Simulation summary

When an O atom (bonded to 1 In, 1 Ga and 1 Zn at 1.78 to 2.11 Å) in melt-quenched amorphous InGaZnO₄ (quench rate 3 K/ps) (defect-free, melt-quenched sample 8) is calculated with r²SCAN with semicore states (remark: such values missed their lab check; a learned potential made the glass), the quadrupole coupling C_Q of ¹⁷O is -4.72 MHz.